First-principles data

At the r2SCAN+rVV10 level, (CH3)2AlCl adsorbed on unterminated Ta(110) (coverage 0.81 per nm², intact) (remark: this method missed its lab check; at best metastable, as a reacted form is lower in r2SCAN+rVV10) shows a ΔE_ads relative to ½ [Al(CH3)2Cl]2(g) of -1.66 eV.